Computed values

Ni6CoGe4 [P3m1], neutral vacancy on the Ge sublattice (V_Ge) (next to 8 Ni), 33-atom cell
functional: rev-vdW-DF2
average DOS within approximately ±0.4 eV of the Fermi level: 0.647 states/eV per atom